According to ωB97M-V//r²SCAN+rVV10 with a CCSD(T) cluster correction, the etch step (*O)SiF3 + HF(g) + H2O(g) → *OH + H2O(g) + SiF4(g) (HF breaking the last Si-O back bond, with H2O as the proton's relay; once the site has reacted with 2 HF) on amorphous SiO2 surface with 4.1 OH nm⁻² (at a site where one Si atom starts bonded to F at 1.56, F at 1.57, F at 1.57, O at 1.60 Å, 1.45 nm² cell) (remark: not checked against measurements; one patch of a glass that a learned potential made; one site of one small amorphous model; the surface is metastable, as it has a lower form) has a coadsorption energy of the two molecules before reaction (negative = bound) of -1.06 eV, a net reaction energy including product desorption, relative to the separated reactants of -0.18 eV, a reaction energy from the separated reactants to the adsorbed products, before desorption of -0.77 eV and a total desorption energy of both gaseous products of 0.60 eV.